Computed values

Q: What does r²SCAN+rVV10 give for a neutral V_Rb center in Rb2MnHgCl6 (space group R-3) (cell size N_atoms = 30) (remark: not the ground state)?
A: The total spin magnetic moment of the cell is 14 μB and the maximum site-projected spin moment is 4.374 μB.

Task: estimate the HSE06 hybrid DFT result for a Bi_In center (next to 2 In and 10 Sr) in Sr7In3O2 (space group P2/m) (substitution level 1/6) (remark: doubtful: it includes the strain energy of another functional's geometry).
Answer: substitutional energy -0.8 eV

Q: What does vdW-DF2 give for Sc substituting for Mo in Mg2Mo3O8 (space group P63mc) (1 in 6) (remark: doubtful: a label or description may not fit the structure that was computed)?
A: The D(E) averaged from about 0.4 eV below to about 0.4 eV above E_F is 0.175 states/eV per atom.

Q: What does optPBE-vdW give for FePtPdNi5 (space group Amm2)?
A: The D(E) averaged from about 0.4 eV below to about 0.4 eV above E_F is 1.247 states/eV per atom and the maximum site-projected spin moment is 2.892 μB.